Calculated properties

ZrNi₂Ge₂ (space group No. 139) by SevenNet-l3i5 (machine-learned potential) -> bulk modulus K 152 GPa
ReAuGa2 (space group Pmma) by PET-OMat-S (machine-learned potential) -> bulk modulus K 131 GPa
CrMoAs₄ (space group No. 187), superlattice, 1/1 stacking by MACE-MPA-0 (machine-learned potential) (remark: doubtful: it relaxed to a cell whose proportions differ from the given one's by over 8%) -> bulk modulus K 92 GPa
Na₂NiCuAs₂ (space group No. 187) by SevenNet-l3i5 (machine-learned potential) -> bulk modulus K 45 GPa